Computed values

r²SCAN gives bromine trapped by the aluminum vacancy in TiAl [P4/mmm] (bromine with 8 Ti and 4 Al in its coordination shell) (remark: run without spin, though r2SCAN would give the crystal moments; rough, from a coarse k-mesh) a relaxation volume of 5.3 Å³.
LAK on r²SCAN geometries gives a Zn atom (bonded to 4 O; 2.74 Å from the defect) at interstitial H (charge -1; as a hydroxyl; nearest metals Zn at 2.3 Å, In at 2.5 Å, Zn at 2.5 Å, Zn at 2.7 Å and In at 3.0 Å) in a-InZnO (In:Zn = 1:1) (remark: such values missed their lab check; a learned potential made the glass; it may ionize in a larger cell; metals trap two of the electrons, and in HSE06 such forms are almost never as stable as charge +1; includes a lasting rearrangement of the glass) a quadrupole coupling C_Q of ⁶⁷Zn of 29.2 MHz.